DFT results

Formula & Symmetry & System & Functional & Calculated maximum gap around the Fermi energy [eV] & Calculated gap between the highest occupied and lowest unoccupied levels [eV] & expt. \\
\hline
BiSbSe2Te & R3m & point defect P_Te, 1 in every 7 substituted & r2SCAN+D3(BJ) & 0.797 & 0.000 & undoped BiSbSe2Te (phase not stated): band gap = 0.3 eV (single crystal, approximate, bulk gap of topological insulator) \\
GaAlS3 & P-1 & neutral Li interstitial, 30-atom cell & r2SCAN meta-GGA & 1.314 & 0.000 & - \\